DFT results

RPBE predicts that O diffusion along the Σ9 (111)/(-1-15)[1-10] asymmetric tilt grain boundary in fcc Cu (remark: the same calculation in r2SCAN missed its lab check) has an O_i migration barrier, [1-10] direction of 0.20 eV and an O_i migration barrier, [11-2] direction of 1.28 eV.